oxygen on Sc(0001) at +2.2% strain by r²SCAN (our DFT code, free layers: 2, k points: 12, layers: 4) -> O adsorption energy at 1/4 ML -6.92 eV, change in work function at 1/4 ML -0.02 eV
S-segregated Σ5(210) GB of Cu (2-fold cell, interstitial position 1) by PET-MAD (a learned potential) -> segregation energy per defect -0.799 eV, excess volume 0.784 Å
oxygen on Nb(110), after 30 L of O2 at 400 K by kinetic Monte Carlo on BEEF-vdW (Quantum ESPRESSO) -> oxygen coverage 0.98 ML
O hopping along Si⁴⁺-NH(for O)-Si⁴⁺ in amorphous SiO2, model G (across 21: Si-O-Si 130°) by PET-MAD (a learned potential, repeats: 2x2x1) -> formation energy relative to the atom in crystalline Si 2.54 eV, migration barrier 1.29 eV
oxygen on a monolayer of Al on Re(0001) at +2% strain by r²SCAN (VASP) -> O adsorption energy at 1/4 ML -4.76 eV, O adsorption energy from 1/4 to 1/2 ML -4.50 eV, O adsorption energy from 1/2 to 1 ML -5.24 eV, upright O vibration at 1/4 ML 486 cm⁻¹
AlF insertion into H3Ge-F by OrbMol (a learned potential, on PBE0 structures) -> binding energy of the complex 28.31 kJ/mol, insertion barrier 19.73 kJ/mol, reaction energy -189.84 kJ/mol
substitutional S on Ge site 3 (1 Ti, 3 Ge and 1 Si neighbors) in plane 2 of the amorphous Ti0.50(Si,Ge)0.50/Si0.5Ge0.5 contact (wide sample 5) by PET-MAD (a learned potential, unrelaxed) -> segregation energy from the bulk -0.808 eV
In_Si defect coordinated to 4 Ti and 2 Si at site 3 in plane 1 of Si/a-Ti0.50Si0.50 junction sample 7 by r²SCAN (VASP, relaxed) -> segregation energy from the bulk -1.31 eV, shift of the electron barrier 0.0132 eV, volume added by the dopant 8.72 Å³
Σ = 3 (111) boundary in elemental molybdenum by r²SCAN (our DFT code, relaxing) -> boundary energy 2.05 J/m², excess volume 0.256 Å, specific resistance 0.7473 fΩ m²
monolayer Ti/W(110) surface with adsorbed oxygen by HSE06 (our DFT code) -> O adsorption energy at 1/4 ML -6.28 eV, change in work function at 1/4 ML -0.22 eV
P for Si in plane 4 (site 1, with 4 Si as neighbours) at a contact of amorphous Ti0.33Si0.67 on Si, sample 3 by a tunnelling model on r²SCAN (VASP, relaxed) -> log10 of the contact resistivity in Ω cm² -9.54
a Σ13(134) grain boundary in Cu with S in hole 1 and O in hole 2 and O for its tight atom by PET-MAD (a learned potential) -> segregation energy per defect -1.01 eV, boundary energy -0.583 J/m², excess volume 1.07 Å
Ga for Si in plane 4 (site 1, with 2 Ge and 2 Si as neighbours) at a contact of amorphous Ti0.62(Si,Ge)0.38 on Si0.5Ge0.5, sample 1 by r²SCAN (VASP, relaxed) -> segregation energy from the bulk -0.111 eV, shift of the electron barrier 0.649 eV, volume added by the dopant 1.32 Å³
Σ5 (100) twist boundary in iridium with chlorine segregated to the large-volume substitutional site by LDA (CP2K, on a learned potential's structure) -> specific resistance 0.7329 fΩ m²
interfacial N diffusion step in Si(001)/SiO2 (model B, entry 35, path Si⁰→Si²⁺→O, r(Si-Si) = 2.42 Å, θ(Si-O-Si) = 145°, strain = +6.0%) by PET-MAD (a learned potential) -> energy change in the hop 4.18 eV, migration barrier 4.42 eV
lead migration along the Si⁰–Si³⁺–O pathway in model A of the interface between (110) silicon and SiO2 (entry 8, with Si–Si bond length 2.34 Å and Si–O–Si bond angle 134°) under an applied strain of +6.0% by PET-MAD (a learned potential) -> formation energy relative to the atom in crystalline Si 2.96 eV, energy change in the hop -1.46 eV
S migrating along Ga-O-Si⁴⁺ (Ga substituting for Si⁴⁺) in amorphous SiO2 (model B, across 2, Si-O-Si bond angle 117°) by r²SCAN (VASP, relaxed, arrangements: 3, test path: True) -> energy change in the hop 0.458 eV, migration barrier 0.839 eV
W Σ13(510) GB with interstitial C (site 1) and substitutional P (expanded site) by r²SCAN (our DFT code, on a learned potential's structure) -> specific resistance 1.003 fΩ m²
oxygen on a monolayer of Re on Pd on Pt(111) by r²SCAN (VASP) -> O adsorption energy at 1/4 ML -3.74 eV, O adsorption energy from 1/4 to 1/2 ML -3.49 eV
As hopping along Si⁰-Si³⁺-O at a Si(111)/SiO2 interface, model A (entry 13: Si-Si 2.34 Å, Si-O-Si 133°) at -8.5% strain with charge -1 by HSE06 (remark: the structure didn't stay intact) -> formation energy relative to the atom in crystalline Si and a host with the same charge 1.19 eV, energy change in the hop 4.02 eV
Ru(10-15) GB by r²SCAN (our DFT code, on a learned potential's structure) -> specific resistance 0.6924 fΩ m²
O adlayer on a monolayer Mo film atop Ir on W(110) under an imposed strain of -4.5% by PET-MAD (a learned potential) -> O adsorption energy at 1/4 ML -5.27 eV, O adsorption energy from 1/4 to 1/2 ML -4.82 eV, O adsorption energy from 1/2 to 1 ML -4.11 eV, upright O vibration at 1/4 ML 498 cm⁻¹
Σ19(331) Cu grain boundary with C at interstitial site 1 and S at the tight substitutional site in a 2-fold supercell by r²SCAN -> segregation energy per defect -0.611 eV, excess volume 0.911 Å, specific resistance 1.030 fΩ m²
selenium dopant on germanium site 17 (surrounded by 5 Ti, 1 Ge and 3 Si) in an amorphous Ti0.50(Si,Ge)0.50 contact layer on Si0.5Ge0.5 (wide sample 3) by PET-MAD (a learned potential, unrelaxed) -> segregation energy from the bulk -1.83 eV
S_Si defect coordinated to 2 Ti and 3 Si at site 2 in plane 1 of Si/a-Ti0.50Si0.50 junction sample 6 by PET-MAD (a learned potential, unrelaxed) -> segregation energy from the bulk -1.24 eV
(11-23) grain boundary in ruthenium doped substitutionally with sulfur at the site of small local atomic volume by PET-MAD (a learned potential) -> segregation energy per defect -1.76 eV, excess volume 0.633 Å
a Σ17(410) grain boundary in Mo with O in hole 1 and S for its tight atom by r²SCAN -> segregation energy per defect -2.14 eV, boundary energy 0.495 J/m², excess volume 0.757 Å, specific resistance 1.042 fΩ m²
In impurity occupying Si site 2 in atomic plane 1 of an amorphous Ti0.33(Si,Ge)0.67 contact to Si0.5Ge0.5 (sample 2, neighbouring atoms: 1 Ti, 2 Ge and 2 Si) by r²SCAN (VASP, relaxed) -> segregation energy from the bulk -0.601 eV, shift of the electron barrier 0.0665 eV, volume added by the dopant 7.65 Å³
B-doped a-Ti0.33(Si,Ge)0.67/Si0.5Ge0.5 contact stack (sample 2, dopant substituted for Ge at site 9 of the amorphous film, local environment of 7 Ti and 1 Si) by r²SCAN (VASP, relaxed) -> segregation energy from the bulk 0.183 eV, shift of the electron barrier -0.00256 eV, volume added by the dopant -6.42 Å³
3-fold supercell of the (10-11) ruthenium grain boundary with carbon occupying interstice 1 by r²SCAN (CP2K, on a learned potential's structure) -> specific resistance 0.4546 fΩ m²
O adlayer on a monolayer Hf film atop Pt on Pd(111) under an imposed strain of +2.2% by PET-MAD (a learned potential) -> O adsorption energy at 1/4 ML -6.15 eV, O adsorption energy from 1/4 to 1/2 ML -5.62 eV, O adsorption energy from 1/2 to 1 ML -5.68 eV, upright O vibration at 1/4 ML 564 cm⁻¹
Si hopping along Si²⁺-O-Si³⁺ at a Si(001)/SiO2 interface, model A (across 18: Si-O-Si 144°) by PET-MAD (a learned potential) -> formation energy relative to the atom in crystalline Si 4.16 eV, energy change in the hop 0.393 eV